First-principles data

* Ta(NMe2)5 adsorbed on hydroxylated anatase TiO2(001), with 4.7 terminal OH per nm², coverage 0.78 per nm², reacted: TaC10H31N5 (with H from the surface, on O): r2SCAN+rVV10 (remark: not checked against measurements; the real surface's reconstruction is left out; other products may be lower) reactive chemisorption energy, gas-phase reference (negative = exothermic) -1.96 eV
* amorphous InGaZnO4 of low density (4.75 g/cm³), O atom (neighbours Ga at 1.80 Å (which has 3 O), Zn at 1.89 Å (4 O), Zn at 1.96 Å (4 O); 2.88 Å from the defect) at an O vacancy holding one H (charge 0; as H on metal; the missing O was bonded to 1 Ga and 3 Zn; nearest metals Ga at 1.6 Å, Zn at 1.8 Å, Zn at 2.2 Å, Zn at 3.7 Å and Zn at 3.8 Å): LAK on r2SCAN geometries (remark: a learned potential made the glass; this form is never the stable one in HSE06) site-projected s spin magnetisation (PAW sphere) 0.008 electrons, on-site p spin magnetisation within the PAW radius 0.084 electrons
* SiH$_4$ adsorbed on Si-CH$_3$-terminated a-SiO$_2$ (4.1 Si-CH$_3$ nm⁻²), 0.69 intact molecules per nm²: r2SCAN+rVV10 (remark: not checked against measurements; one small patch, and a learned potential made the glass) energy of adsorption, negative when adsorption is favorable -0.28 eV
* reaction Mo(C6H6)2* → Mo(cyclo[CCHCHCHCHCH])(C6H6)* + H* on Mo(110) precovered with 9.1 NH per nm², surface cell area 1.75 nm²: RPBE//rev-vdW-DF2 (remark: the layer rearranges into a higher form than its reference, and a lower one may exist; the barrier may be too high, as the path starts above the reactants' lowest state; the reactant is unbound in this method, so this means little) barrier height from the adsorbed reactant to the transition state 0.96 eV
* polar orthorhombic (Pca21) Hf0.5Zr0.5O2 with Ca on 3.12% of the cation sites and compensating vacancies on 1.56% of the O sites, (001) film at +2% biaxial strain, one quasi-random Zr16Hf15CaO63 cell, uniform polarization reversal with oxygen crossing the cation planes, through Pbcm: HSE06 on r2SCAN+rVV10 geometries (remark: not checked against measurements) polarization reversal barrier 189.4 meV per formula unit
* CCCH$_2$CH(O)O* dissociation to CCCH$_2$CHO* + O* at the (110) surface of tungsten: harmonic transition-state theory on rev-vdW-DF2 (remark: this method missed its lab check on barriers) log₁₀ of the forward rate constant k$_f$ (s⁻¹) at 200 °C 8.4, log₁₀ of the forward rate constant k$_f$ (s⁻¹) at 300 °C 9.3, log₁₀ of the forward rate constant k$_f$ (s⁻¹) at 400 °C 10.0, log10 of the reverse reaction rate per site in s⁻¹ at unit coverages and 300 °C 1.2
* Ruddlesden-Popper Sr2TiO4, (001) film at +0.5% biaxial strain, space group I4/mmm, the ideal Ruddlesden-Popper cell's axes a ≤ b: r2SCAN+rVV10 (remark: not checked against measurements) lattice parameter a 3.895 Å, b-axis lattice constant 3.895 Å, c 12.515 Å, formula-unit volume 94.95 Å^3, average cation–anion–cation bond angle between linked octahedra 180.0 degrees
* bixbyite In2O3 in Ia-3, Si migration by the interstitial mechanism, path: the lowest for long-range travel, charge +4: DFT (r2SCAN) (remark: not checked against measurements) lowest principal component of the activation elastic dipole tensor, transition state minus the orientation average of the ground state (positive if the crystal expands) -18.0 eV, intermediate principal value of the saddle-point elastic dipole tensor relative to the orientation-averaged ground state (positive = expansive) -2.2 eV, largest eigenvalue of ΔP$_{ij}$ = P$_{ij}$(saddle) − ⟨P$_{ij}$(ground state)⟩ averaged over orientations (positive for lattice expansion) -1.0 eV